DFT results

Ga<sub>8</sub>Rh<sub>2</sub>Co (C2/m, #12) was studied in DFT-r2SCAN, where its volume equals 15.1 Å³/atom.
Within r²SCAN+rVV10, Rb<sub>5</sub>Cs<sub>2</sub>O<sub>2</sub>Cl<sub>3</sub> (I4/mmm, #139) is found to have a volume of 33.2 Å³/atom.
Within DFT-r2SCAN, Ir<sub>3</sub>Rh<sub>4</sub>Mg (C2/m, #12) is found to have a volume of 14.1 Å³/atom.
Within DFT-r2SCAN, W<sub>3</sub>NpCs<sub>2</sub>O<sub>12</sub> (R-3m, #166) is found to have a volume of 16.5 Å³/atom.